Simulation summary

Task: estimate the PBEsol result for SnSiO4(100) (space group P21) (film 9.3 angstroms in thickness).
Answer: ionization energy 8.15 eV

Task: estimate the r²SCAN result for the point defect Vac_Ag⁰ in AgAu3 (space group C2/m) (36-atom supercell).
Answer: density of states within about 0.4 eV of the Fermi level 0.276 states/eV per atom

Q: What does PBEsol give for SnGe(0001) (space group R-3m) (H-capped slab of thickness 7.2 Å)?
A: The work function is 4.62 eV.

Q: What does PBEsol give for TaNbC2 (space group P4/mmm) (remark: doubtful: it includes the strain energy of another functional's geometry)?
A: The energy of mixing from TaC and NbC in the Fm-3m structure is -3.128 meV/atom.

Task: estimate the PET-OMAD-S (machine-learned potential) result for Al3Ag(110) (space group P2/c) (film 14.3 angstroms in thickness).
Answer: surface energy 1.03 J/m2

Q: What does r²SCAN give for I substituting for Te in WVSe2Te2 (space group P-6m2) (1 in 8) (remark: doubtful: it includes the strain energy of another functional's geometry)?
A: The substitution energy is 0.09 eV.

Task: estimate the PBEsol result for Zn5SeTe4 (space group I-4).
Answer: energy of formation -0.44 eV/atom

Q: What does SCAN give for Pb substituting for Sb in Ti3Sb (space group Pm-3n) (1 in 8) (remark: doubtful: it includes the strain energy of another functional's geometry)?
A: The substitution energy is 0.86 eV.